Calculated properties

[HSE06 hybrid DFT] Ca2Pd2Cu (Immm), (100) surface, 6.4 Å film (remark: doubtful: it includes the strain energy of another functional's geometry): specific surface energy = 1.0 J/m^2
[PET-OMAD-S (machine-learned potential)] Zr4AuGaN2 (P-6m2), (11-20) surface, 4.9 Å film: specific surface energy = 1.8 J/m^2